First-principles data

PBE+D3(BJ) run on CaMgNH (I41md) finished: K_0 = 73 GPa
AM05 run on Cd2AsI (P3m1) finished: K_0 = 20 GPa
PET-OMat-S (machine-learned potential) run on AuCuCoSn (P3m1) finished: K_0 = 98 GPa
PBE run on tin diselenide (I-42d) finished: K_0 = 10 GPa
GFN1-xTB (tight binding) run on zinc-blende gallium nitride (F-43m) finished: K_0 = 97 GPa [observed: GaN (wurtzite, P63mc): bulk modulus = 210 GPa (300 K, adiabatic, from the measured elastic constants)]
r2SCAN run on LaIn3 (Pm-3m) finished: K_0 = 56 GPa
MACE-MPA-0 (machine-learned potential) run on Zn5SeTe4 (R3m) finished: K_0 = 47 GPa
PBE run on NbZr3O8 (I4/mmm) finished: K_0 = 242 GPa
PET-OMAD-S (machine-learned potential) run on Li4AgAlSn2 (C2/m) finished: K_0 = 35 GPa
PBE run on galena (lead sulfide) finished: K_0 = 53 GPa [observed: bulk modulus = 62.8 GPa (rocksalt (B1))]
PBEsol run on LiAg2Al (Fm-3m) finished: K_0 = 86 GPa
MACE-MPA-0 (machine-learned potential) run on Mg2CdZnO4 (P4/mmm) finished: K_0 = 146 GPa
CHGNet 0.3.0 (machine-learned potential) run on SrCaAl2O6 (P4/mmm) finished: K_0 = 133 GPa
optB88-vdW run on CsRbSnI6 (F-43m) finished: K_0 = 16 GPa
MACE-MPA-0 (machine-learned potential) run on Ni2Co21B6 (Fm-3m) finished: K_0 = 228 GPa
PET-OMat-S+D3(BJ) (machine-learned potential) run on Mg2Cl3Br (P3m1) finished: K_0 = 26 GPa
PBEsol run on NbIr3 (Pm-3m) finished: K_0 = 349 GPa
MACE-MPA-0 (machine-learned potential) run on CaIn2Se4 (I-42m) finished: K_0 = 24 GPa
PET-MAD-S 1.6 (machine-learned potential) run on LiCNS (P63mc) finished: K_0 = 17 GPa
LDA run on B4P2AsSb (Pmm2) finished: K_0 = 146 GPa
r2SCAN run on ScGa2AlO6 (R3) finished: K_0 = 219 GPa
PET-MAD-S 1.6 (machine-learned potential) run on CdSb2 (Pna21) finished: K_0 = 38 GPa
PBE+D3(BJ) run on ReSTe (P-6m2) finished: K_0 = 51 GPa
EAM (force field) run on Pt2NiCu3 (Cm) finished: K_0 = 170 GPa